According to DFT (r2SCAN), Cd2Pb4Se3S3 in P1 (lattice fixed to that of Cd2Hg4Se3S3) has an electron effective mass of 0.35 m0.